{"compound": "Na2LiTaS4", "space_group": "P-42m", "system": "+1% uniaxial strain along [100]", "method": "PET-OMat-S+D3(BJ) (machine-learned potential)", "E_strained − E_unstrained [meV atom⁻¹]": 0.304, "stress along the uniaxial loading direction (positive for tension) [GPa]": 0.275}
{"compound": "Si3GeSn2", "space_group": "I-4m2", "system": "+3% biaxial strain in the (001) plane", "method": "DFT (LDA)", "E_strained − E_unstrained [meV atom⁻¹]": 14.55, "mean in-plane normal stress in the tension-positive convention [GPa]": 3.126}
{"compound": "LaCoH6", "space_group": "R-3m", "system": "-0.5% biaxial strain in the (0001) plane", "method": "DFT (PBEsol)", "E_strained − E_unstrained [meV atom⁻¹]": 0.291, "mean in-plane normal stress in the tension-positive convention [GPa]": -0.900}
{"compound": "Ga3Al2Bi3Sb2", "space_group": "C2", "system": "+2.4% biaxial strain in the (001) plane", "method": "DFT (r2SCAN)", "E_strained − E_unstrained [meV atom⁻¹]": 9.221, "mean in-plane normal stress in the tension-positive convention [GPa]": 1.980}
{"compound": "BeCdSeTe", "space_group": "Pmm2", "system": "+1.5% biaxial strain in the (100) plane", "method": "DFT (LDA)", "E_strained − E_unstrained [meV atom⁻¹]": 3.775, "mean in-plane normal stress in the tension-positive convention [GPa]": 1.687}
{"compound": "Al6P3AsSb2", "space_group": "P3m1", "system": "+1% uniaxial strain along [0001]", "method": "revTPSS", "E_strained − E_unstrained [meV atom⁻¹]": 0.956, "stress along the uniaxial loading direction (positive for tension) [GPa]": 1.317}
{"compound": "Zn6S2TeSe3", "space_group": "P1", "system": "-0.75% uniaxial strain along [001]", "method": "MACE-MPA-0 (machine-learned potential)", "E_strained − E_unstrained [meV atom⁻¹]": 0.305, "stress along the uniaxial loading direction (positive for tension) [GPa]": -0.550}
{"compound": "Sr2TaNbO7", "space_group": "Cm", "system": "-1.5% biaxial strain in the (001) plane", "method": "SevenNet-l3i5 (machine-learned potential)", "E_strained − E_unstrained [meV atom⁻¹]": 2.052, "mean in-plane normal stress in the tension-positive convention [GPa]": -1.224}
{"compound": "zinc-blende cadmium sulphide", "space_group": "F-43m", "system": "-1.5% uniaxial strain along [111]", "method": "PET-OMAD-S (machine-learned potential)", "E_strained − E_unstrained [meV atom⁻¹]": 1.085, "stress along the uniaxial loading direction (positive for tension) [GPa]": -0.937}
{"compound": "3R-MoSe2", "space_group": "R3m", "system": "-0.75% uniaxial strain along [11-20]", "method": "GFN1-xTB (tight binding)", "E_strained − E_unstrained [meV atom⁻¹]": 0.409, "stress along the uniaxial loading direction (positive for tension) [GPa]": -0.888}
{"compound": "Al4P3Sb", "space_group": "Amm2", "system": "+1% uniaxial strain along [100]", "method": "vdW-DF3-opt2", "E_strained − E_unstrained [meV atom⁻¹]": 0.747, "stress along the uniaxial loading direction (positive for tension) [GPa]": 1.065}
{"compound": "LaLiSTe", "space_group": "R-3m", "system": "-0.75% biaxial strain in the (10-10) plane", "method": "SevenNet-0 (machine-learned potential)", "E_strained − E_unstrained [meV atom⁻¹]": 0.580, "mean in-plane normal stress in the tension-positive convention [GPa]": -0.449}
{"compound": "alpha′-Ag3In", "system": "+3.6% shear strain between [110] and [001]", "method": "DFT (r2SCAN)", "remark": "doubtful", "E_strained − E_unstrained [meV atom⁻¹]": 0.874}
{"compound": "Ca5Se4Te", "space_group": "I4/m", "system": "-3% biaxial strain in the (001) plane", "method": "WC", "E_strained − E_unstrained [meV atom⁻¹]": 21.09, "mean in-plane normal stress in the tension-positive convention [GPa]": -4.535}
{"compound": "Mg3BN3", "space_group": "P4/mmm", "system": "-3% biaxial strain in the (001) plane", "method": "rVV10", "E_strained − E_unstrained [meV atom⁻¹]": 18.98, "mean in-plane normal stress in the tension-positive convention [GPa]": -9.603}
{"compound": "InGaTe3", "space_group": "Cmc21", "system": "+4.5% uniaxial strain along [100]", "method": "PET-MAD-S 1.6+D3(BJ) (machine-learned potential)", "E_strained − E_unstrained [meV atom⁻¹]": 9.611, "stress along the uniaxial loading direction (positive for tension) [GPa]": 2.068}
{"compound": "full-Heusler Co2FeAl", "system": "-1.5% uniaxial strain along [111]", "method": "EAM (force field)", "E_strained − E_unstrained [meV atom⁻¹]": 2.299, "stress along the uniaxial loading direction (positive for tension) [GPa]": -4.160}
{"compound": "hexagonal lithium peroxide", "system": "+2% biaxial strain in the (11-20) plane", "method": "PET-OMat-S+D3(BJ) (machine-learned potential)", "E_strained − E_unstrained [meV atom⁻¹]": 3.650, "mean in-plane normal stress in the tension-positive convention [GPa]": 3.559}
{"compound": "LuScTe2BrCl", "space_group": "Pmm2", "system": "+3% biaxial strain in the (001) plane", "method": "r2SCAN+rVV10", "E_strained − E_unstrained [meV atom⁻¹]": 16.65, "mean in-plane normal stress in the tension-positive convention [GPa]": 2.723}
{"compound": "rhombohedral Al4C3", "space_group": "R-3m", "system": "+1% uniaxial strain along [11-20]", "method": "DFT (r2SCAN)", "E_strained − E_unstrained [meV atom⁻¹]": 1.041, "stress along the uniaxial loading direction (positive for tension) [GPa]": 2.955}
{"compound": "Mg2C3 (magnesium sesquicarbide)", "space_group": "C2/m", "system": "+1.5% biaxial strain in the (100) plane", "method": "r2SCAN+rVV10", "E_strained − E_unstrained [meV atom⁻¹]": 2.050, "mean in-plane normal stress in the tension-positive convention [GPa]": 2.099}
{"compound": "W2IrNi", "space_group": "Pmm2", "system": "+3% uniaxial strain along [100]", "method": "BEEF-vdW", "remark": "doubtful", "E_strained − E_unstrained [meV atom⁻¹]": 16.15}
{"compound": "Sn3InO", "space_group": "Pm-3m", "system": "-2% biaxial strain in the (001) plane", "method": "hybrid DFT (HSE06)", "remark": "doubtful", "E_strained − E_unstrained [meV atom⁻¹]": 6.868}
{"compound": "Be3ZnSe4", "space_group": "P-43m", "system": "+1% biaxial strain in the (110) plane", "method": "r2SCAN+D4", "E_strained − E_unstrained [meV atom⁻¹]": 1.880, "mean in-plane normal stress in the tension-positive convention [GPa]": 1.621}